DFT results

Crystal & Symmetry & Theory & n(La 5d) per atom summed over filled states & Occupied La 5d band center relative to the Fermi level [eV] & n(La 4f) per atom summed over filled states & Occupied La 4f band center relative to the Fermi level [eV] & n(Pt 5d) per atom summed over filled states & Occupied Pt 5d band center relative to the Fermi level [eV] \\
\hline
LaPt2GaGe & P4/nmm & DFT (r2SCAN) & 2.1 & -2.72 & 0.2 & -2.13 & 8.9 & -3.68 \\